Simulation summary

Q: What does RPBE//rev-vdW-DF2 give for *Ru(CH₃CH) → *Ru + *CH₃CH on Ru(101̄5) (remark: this method puts whole depositions too far uphill)?
A: The energy change of the surface reaction, each species adsorbed on its own is 0.15 eV.

Task: estimate the HSE06 result for beryllium at the indium position in GaInO₄Zn [R3m] (remark: the carriers may be the host's own; a charge may not be stable; not checked against measurements).
Answer: maximum stable charge state 3 e

Task: estimate the RPBE//r2SCAN+rVV10 result for the reaction O-SiMe3* + [AlMe2(OiPr)]2 → O-Al2Me3(OiPr)2* + SiMe4 (inhibitor's displacement; following O-H* + SiMe3(NMe2) → O-SiMe3* + HNMe2; the grafted Si is bonded to one O of the surface) on OH-terminated α-cristobalite SiO₂(101), 4.9 single SiOH/nm² (1.63 nm² cell) (remark: not checked against measurements).
Answer: transition-state energy relative to the adsorbed state 2.95 eV, ETS relative to separated reactants 3.45 eV, reverse barrier height with respect to the products in their adsorbed state 3.36 eV and energetic span of the reaction path, desorption included (largest rise from any state to a later one) 3.45 eV

Task: estimate the HSE06 on r2SCAN+rVV10 geometries result for a free-standing (011) film of 8 cation layers cut from polar orthorhombic (Pca21) HfO2 (polar axis c, at -3% biaxial strain, bare) (remark: not checked against measurements).
Answer: energy of the equally strained parent crystal relative to the unstrained bulk monoclinic (P21/c) phase 155.9 meV per cation

Task: estimate the r²SCAN result for substitutional magnesium in diamond cubic Si (in its lowest form at each charge).
Answer: lowest eigenvalue of the elastic dipole tensor in charge state -1, with the Fermi level at the VBM (positive for lattice expansion) 2.1 eV, middle eigenvalue of the elastic dipole tensor, charge state -1, EF at the valence band maximum (positive for lattice expansion) 9.0 eV and largest elastic dipole eigenvalue at charge -1, Fermi energy at the valence-band maximum (positive if the lattice expands) 9.0 eV